First-principles data

- rhombohedral Sc4Rh2CuZn (R-3m): r2SCAN bulk modulus 116 GPa
- orthorhombic SrFeHf2N4 (Cmcm): r2SCAN largest spin moment within a sphere 2.73 μB
- orthorhombic La2CuAu3 (Fmmm): r2SCAN resistivity times mean free path along worst axis 19.1 ×10⁻¹⁶ Ω m²
- monoclinic Sr2YbSbO6 (P21/c): r2SCAN volume 13.8 Å³/atom